DFT results

Compound & Symmetry & System & Method & Remark & Result \\
\hline
initially bare Si(100), with buckled dimers (p(2×2)), then modified (added H: 8.5 per nm²) & - & recoil ejection of H from the surface, kick along the outward normal to the H atom, which has 1 H-Si bond to the surface and is outermost, 1.18 nm² cell at 0 K, one trajectory after a recoil of 3.702 eV & r2SCAN molecular dynamics & - & kinetic energy of the hydrogen atom's motion normal to the surface at 2.13 fs into the trajectory 2.61 eV; kinetic energy of the hydrogen atom's motion normal to the surface at 4.93 fs into the trajectory 1.21 eV; kinetic energy of the hydrogen atom's motion normal to the surface at 9.1 fs into the trajectory 0.53 eV; kinetic energy of the hydrogen atom's motion normal to the surface at 15.04 fs into the trajectory 0.26 eV \\
N substituting for O in amorphous HfO₂ sandwiched between Pt(111) electrodes & - & 8.9 Å from the electrode's outer plane at interface 1, in the amorphous HfO2, at a site bonded to 4 Hf, 9.9×10¹³ per cm² & r2SCAN & one site in one model & equilibrium defect charge state at the electrode's Fermi level -1 e; electrons donated by the defect to the electrode (Bader) -0.40; Bader partial charge of N -1.74 e; distance from the N atom to its nearest bonded neighbour, Hf 2.060 Å \\
bare wurtzite ZnO(101̄0) surface & - & C atom (bonded to 3 H and C) of intact adsorbed EtOH, coverage 0.75 per nm² & r2SCAN+rVV10 & - & smallest bond length d(C–H) 1.09 Å; longest C–H bond 1.10 Å; bond distance R(C–C) 1.52 Å; height along the surface normal, measured from the adsorbate-free slab's topmost heavy atom 2.4 Å \\
hexagonal MoC (molybdenum monocarbide) & P6̄m2 & vacancy-mediated migration of cadmium, on Mo's site, paired with a vacancy of Mo, rich limits set by the pure elements or spontaneous vacancies, ignoring other compounds & r2SCAN & this method missed its lab check; diffusion in real samples may be far faster & activation energy of diffusion with equilibrium vacancies, Mo-rich 8.74 eV; activation energy of diffusion with equilibrium vacancies, C-rich 8.31 eV \\
the aqueous cleavage of the Si-Ge bond of SiH2-Ge on an edge of a ten-atom cage cut from silicon and capped with H, as on a (100) face, with Si elsewhere (a cluster model of SiGe) by F⁻ & - & 3 further explicit waters, etchant at 1 mol/L, associative path & ωB97M-V/C-PCM//B3LYP-D4 & this method missed its lab check; the change with temperature is unreliable; ωB97M-V's barriers for Ge and SiGe are far above those from measured etch rates & log10 of the pseudo-first-order Eyring rate constant per bond in s⁻¹ at 80 °C and 1 mol/L etchant -0.3 \\
Si dangling bond (backed by two Si and one O) with added O near the interface of HfO2/SiO2 on Si(001) & - & 0.5 Å into the Si from interface 4, the lower (001) face of Si against SiO2 & HSE06 & one site in one model; this method missed its lab check & isotropic O-17 hyperfine coupling constant of the atom with the largest spin density, charge state 0 -8.6 MHz \\
initially bare Si₀.₅Ge₀.₅(100)-p(2×2) with buckled dimers after adsorption of 6.5 H per nm² & - & 1.23 nm² cell & r2SCAN+rVV10 & one random arrangement of the alloy & mean net atomic charge (Bader) before modification, surface Ge that gains 1 added H neighbours 0.03 e; avg. Bader partial charge, surface Ge carrying 1 added H, after modification 0.14 e; mean length of the intact back bonds to Ge, Si before the modification (surface Ge bonded to 1 H of the added atoms) 2.488 Å; mean length of the intact back bonds to Ge, Si after the modification (surface Ge bonded to 1 H of the added atoms) 2.431 Å \\
rutile SnO2 & P42/mnm & interstitial Fe, charge +2, 4 unpaired electrons, no free-carrier scattering, averaged over directions & HSE06 (partly with r2SCAN force constants) + T-matrix and Boltzmann transport & the same calculation in r2SCAN missed its lab check on dopants that give free carriers; the defect's scattering is probably a little low; leaves out scattering by the defect's spin or reorientation & lattice thermal conductivity (LTC) with 1 × 10^17 defects/cm^3 at T = 300 K 47.7 W/mK; lattice component of the thermal conductivity at 300 K with 1 × 10¹⁸ defects per cm³ 47.4 W/mK; κ_lat(300 K) at a defect concentration of 1×10¹⁹ cm⁻³ 44.6 W/mK; lattice thermal conductivity κL (300 K, 1e20 defects/cm³) 31.6 W/mK; κL at 300 K with 1 × 10²¹ defects/cm³ 14.1 W/mK \\